DFT results

AlBaSiH (P3m1) was studied in r2SCAN+rVV10, where its formation energy equals -0.6 eV per atom.
GaRu<sub>2</sub>LaGe (I4mm) was studied in PBEsol, where its volume equals 18 Å³ per atom.
Within anisotropic Eliashberg theory in PBEsol, LuHfAu4 (P4/mmm) is found to have a superconducting temperature by anisotropic Eliashberg theory of 0.0 K.
CrTiC<sub>2</sub> (P6<sub>3</sub>/mmc) was studied in r2SCAN, where its volume equals 9 Å³ per atom.
Within HSE06, α-SnSe (Pnma) is found to have a calculated band gap of 0.4 eV. When it is measured, the band gap is 0.9 eV (orthorhombic).
SnZr<sub>7</sub> (P4/mmm) was studied in PBEsol, where its phonon-limited resistivity at 300 K along the best direction equals 81.11 μΩ cm, its ratio of the highest to the lowest resistivity by direction equals 1.57, its phonon-limited resistivity at 77 K by Ziman's formula equals 18.32 μΩ cm, its rise of the phonon-limited resistivity with temperature at 300 K equals 0.35 % per K, its Drude lifetime of the electrons at 300 K equals 5.1 fs and its plasma energy in PBEsol equals 3.22 eV.
Within r2SCAN, ThSi2-type BaGe2 (I41/amd) is found to have a share of sunlight that a flat surface absorbs of 50 %, a plasmonic quality −ε1/ε2 at 555 nm of 0.00, a reflectance at 555 nm of 35 %, a transmittance of daylight through a film 10 nm thick of 45 %, a contrast of the reflectance between polarisations at 555 nm of 13 points and a ratio of the second-greatest to the greatest of the three principal plasma energies of 1.
Pd<sub>2</sub>As (C2/c) was studied in PBEsol, where its net magnetic moment equals 0.0 μB per atom.